DFT results

compound; system; method; remark; reaction energy from the separated reactants to the separated products [eV]
aminated (001) facet of monoclinic HfO2 with bridge sites occupied by NH2 at 3.8 groups/nm² and OH at 3.8 groups/nm²; "reaction O-H* + HfCl4 → O-HfCl3* + HCl at a full inhibitor layer of butanethiol (bound by BuSH + NH2* → C4H9S* + NH3; 3.8 per nm²), less one molecule per cell,, cell footprint 1.06 nm²"; HSE06-D3(BJ)//r²SCAN+rVV10; "not checked against measurements; the slab has a lower form"; -0.46